First-principles data

| crystal | case | functional | remark | E_removal (easiest site found, any ligands from the surface) [eV] |
|---|---|---|---|---|
| Cl/Au(111) with 3.4 Cl atoms nm⁻² adsorbed on the originally clean surface | removal of one surface atom as AuCl(g), 0.87 nm² cell | RPBE//r²SCAN+rVV10 | not checked against measurements; an upper bound | 1.66 |